First-principles data

anatase TiO2 in I41/amd, Ru migration by the interstitial mechanism, path: the lowest for long-range travel, charge +4; hybrid DFT (HSE06) (remark: a rival form or path lies close; not checked against measurements); activation volume for migration (positive when the barrier increases with pressure): -1.3 Å³
wurtzite BeO in P63mc, hexagonal, interstitial Ge (Ge_i) diffusion, path: the lowest for long-range travel within one plane, charge 0; hybrid DFT (HSE06) (remark: a rival form or path lies close; not checked against measurements); activation volume for migration (positive when the barrier increases with pressure): 3.6 Å³; strain derivative of the migration barrier for biaxial strain in the (001) plane (tensile positive): -312 meV/%; lowest (signed) strain coefficient of the migration energy among orientations, under uniaxial tension along [100]: -145 meV/%; maximum strain derivative of the migration barrier over orientations, uniaxial stress along [100] (tensile strain positive): -103 meV/%
ZB GaAs, interstitial Br (Br_i) diffusion, path: the lowest for long-range travel, charge +1; hybrid DFT (HSE06) (remark: the same calculation in r2SCAN missed its lab check); activation volume for migration (positive when the barrier increases with pressure): 5.0 Å³; strain derivative of the migration barrier for biaxial strain in the (001) plane (tensile positive), minimum over orientations: -71 meV/%; dE_m/dε for in-plane biaxial strain, (001) plane (ε > 0 in tension, max. over orientations): 65 meV/%; lowest (signed) strain coefficient of the migration energy among orientations, under uniaxial tension along [110]: -36 meV/%; maximum strain derivative of the migration barrier over orientations, uniaxial stress along [110] (tensile strain positive): 34 meV/%
argutite (GeO2), interstitial Ta (Ta_i) diffusion, path: the lowest for long-range travel along one line, charge +3; DD-r²SCAN (remark: a rival form or path lies close; not checked against measurements); activation volume for migration (positive when the barrier increases with pressure): -3.6 Å³; strain derivative of the migration barrier for biaxial strain in the (001) plane (tensile positive): 55 meV/%; lowest (signed) strain coefficient of the migration energy among orientations, under uniaxial tension along [100]: -50 meV/%; maximum strain derivative of the migration barrier over orientations, uniaxial stress along [100] (tensile strain positive): 79 meV/%
BN in F-43m, K migration by the interstitial mechanism, path: the lowest for long-range travel, charge +1; DFT (r2SCAN) (remark: a rival form or path lies close; not checked against measurements); activation volume for migration (positive when the barrier increases with pressure): 2.2 Å³; strain derivative of the migration barrier for biaxial strain in the (001) plane (tensile positive), minimum over orientations: -118 meV/%; dE_m/dε for in-plane biaxial strain, (001) plane (ε > 0 in tension, max. over orientations): -19 meV/%; lowest (signed) strain coefficient of the migration energy among orientations, under uniaxial tension along [110]: -266 meV/%; maximum strain derivative of the migration barrier over orientations, uniaxial stress along [110] (tensile strain positive): 180 meV/%
m-ZrO2, interstitial Mn (Mn_i) diffusion, path: the lowest for long-range travel along one line, charge +2; hybrid DFT (HSE06) (remark: a change of spin could lower the barrier; a rival form or path lies close; not checked against measurements); activation volume for migration (positive when the barrier increases with pressure): 5.5 Å³
hexagonal La2O3 in P-3m1, trigonal, interstitial Zr (Zr_i) diffusion, path: the lowest for long-range travel within one plane, charge +2; DFT-PBEsol (remark: a rival form or path lies close; not checked against measurements); activation volume for migration (positive when the barrier increases with pressure): 23.6 Å³
cuprite (Cu2O), interstitial Ge (Ge_i) diffusion, path: the lowest for long-range travel, charge +2; DFT (r2SCAN) (remark: a rival form or path lies close; not checked against measurements); activation volume for migration (positive when the barrier increases with pressure): -7.3 Å³; strain derivative of the migration barrier for biaxial strain in the (001) plane (tensile positive), minimum over orientations: 11 meV/%; dE_m/dε for in-plane biaxial strain, (001) plane (ε > 0 in tension, max. over orientations): 21 meV/%; lowest (signed) strain coefficient of the migration energy among orientations, under uniaxial tension along [110]: -20 meV/%; maximum strain derivative of the migration barrier over orientations, uniaxial stress along [110] (tensile strain positive): 27 meV/%
fcc Ni, vacancy-assisted diffusion of substitutional Nb on Ni sites, path: the lowest for long-range travel; RPBE (remark: this method missed its lab check); activation volume for migration (positive when the barrier increases with pressure): 2.2 Å³; strain derivative of the migration barrier for biaxial strain in the (111) plane (tensile positive), minimum over orientations: -47 meV/%; dE_m/dε for in-plane biaxial strain, (111) plane (ε > 0 in tension, max. over orientations): -23 meV/%; lowest (signed) strain coefficient of the migration energy among orientations, under uniaxial tension along [100]: -84 meV/%; maximum strain derivative of the migration barrier over orientations, uniaxial stress along [100] (tensile strain positive): 47 meV/%
cubic Y2O3 in Ia-3, cubic, interstitial Ag (Ag_i) diffusion, path: the lowest for long-range travel, charge +1; hybrid DFT (HSE06) (remark: a rival form or path lies close; not checked against measurements); activation volume for migration (positive when the barrier increases with pressure): 1.8 Å³; strain derivative of the migration barrier for biaxial strain in the (001) plane (tensile positive), minimum over orientations: -54 meV/%; dE_m/dε for in-plane biaxial strain, (001) plane (ε > 0 in tension, max. over orientations): 17 meV/%; lowest (signed) strain coefficient of the migration energy among orientations, under uniaxial tension along [110]: -74 meV/%; maximum strain derivative of the migration barrier over orientations, uniaxial stress along [110] (tensile strain positive): 53 meV/%
zinc-blende GaP in F-43m, Se migration by the vacancy mechanism, path: the lowest for long-range travel, on P's site, paired with a vacancy of P, charge -2; DFT-PBEsol (remark: a rival form or path lies close; not checked against measurements); activation volume for migration (positive when the barrier increases with pressure): -0.2 Å³; strain derivative of the migration barrier for biaxial strain in the (001) plane (tensile positive), minimum over orientations: -15 meV/%; dE_m/dε for in-plane biaxial strain, (001) plane (ε > 0 in tension, max. over orientations): 17 meV/%; lowest (signed) strain coefficient of the migration energy among orientations, under uniaxial tension along [110]: -94 meV/%; maximum strain derivative of the migration barrier over orientations, uniaxial stress along [110] (tensile strain positive): 111 meV/%
zircon-type HfSiO4, interstitial As (As_i) diffusion, path: the lowest for long-range travel, charge +3; DFT (r2SCAN) (remark: a rival form or path lies close; not checked against measurements); activation volume for migration (positive when the barrier increases with pressure): -1.4 Å³; strain derivative of the migration barrier for biaxial strain in the (001) plane (tensile positive): 96 meV/%; lowest (signed) strain coefficient of the migration energy among orientations, under uniaxial tension along [100]: 26 meV/%; maximum strain derivative of the migration barrier over orientations, uniaxial stress along [100] (tensile strain positive): 65 meV/%
α-Ti in P63/mmc, hexagonal, interstitial He (He_i) diffusion, path: the lowest for long-range travel; DFT-PBEsol (remark: a rival form or path lies close; this method missed its lab check); activation volume for migration (positive when the barrier increases with pressure): 0.2 Å³; strain derivative of the migration barrier for biaxial strain in the (001) plane (tensile positive): -1 meV/%; lowest (signed) strain coefficient of the migration energy among orientations, under uniaxial tension along [100]: -28 meV/%; maximum strain derivative of the migration barrier over orientations, uniaxial stress along [100] (tensile strain positive): 14 meV/%
rock-salt MgO, interstitial S (S_i) diffusion, path: the lowest for long-range travel within one plane, charge +2; hybrid DFT (HSE06) (remark: a rival form or path lies close; not checked against measurements); activation volume for migration (positive when the barrier increases with pressure): -2.7 Å³; strain derivative of the migration barrier for biaxial strain in the (001) plane (tensile positive), minimum over orientations: -110 meV/%; dE_m/dε for in-plane biaxial strain, (001) plane (ε > 0 in tension, max. over orientations): 112 meV/%; lowest (signed) strain coefficient of the migration energy among orientations, under uniaxial tension along [110]: -81 meV/%; maximum strain derivative of the migration barrier over orientations, uniaxial stress along [110] (tensile strain positive): 136 meV/%
C in Fd-3m, S migration by the vacancy mechanism, path: the lowest for long-range travel, on C's site, paired with a vacancy of C, charge 0; DFT-PBEsol (remark: the same calculation in r2SCAN missed its lab check); activation volume for migration (positive when the barrier increases with pressure): 4.9 Å³; strain derivative of the migration barrier for biaxial strain in the (001) plane (tensile positive), minimum over orientations: -389 meV/%; dE_m/dε for in-plane biaxial strain, (001) plane (ε > 0 in tension, max. over orientations): 54 meV/%; lowest (signed) strain coefficient of the migration energy among orientations, under uniaxial tension along [110]: -268 meV/%; maximum strain derivative of the migration barrier over orientations, uniaxial stress along [110] (tensile strain positive): 240 meV/%